Simulation summary

At the r2SCAN meta-GGA level, Rh replacing Si (Rh_Si) in alpha-Si3N4 (P31c, #159) (6c Wyckoff site, 4 N neighbors, mean distance 1.74 Å) (remark: this charge state isn't settled) shows a distance from the Rh atom to its nearest neighbour, N (charge -2) of 2.02 Å, a displacement of the Rh atom from the lattice site (charge -2) of 0.45 Å, a distance from the Rh atom to its nearest neighbour, N (charge -4) of 2.04 Å, a displacement of the Rh atom from the lattice site (charge -4) of 0.69 Å, a distance from the Rh atom to its nearest neighbour, N (charge -5) of 2.08 Å and a displacement of the Rh atom from the lattice site (charge -5) of 0.81 Å. At the DD-RSH-CAM level, Rh on B's site in h-BN (P63/mmc) shows a distance from the Rh atom to its nearest neighbour, N (charge +2) of 1.82 Å, a displacement of the Rh atom from the lattice site (charge +2) of 1.05 Å, a distance from the Rh atom to its nearest neighbour, N (charge +1) of 1.85 Å, a displacement of the Rh atom from the lattice site (charge +1) of 1.06 Å, a distance from the Rh atom to its nearest neighbour, N (charge 0) of 1.90 Å and a displacement of the Rh atom from the lattice site (charge 0) of 1.12 Å.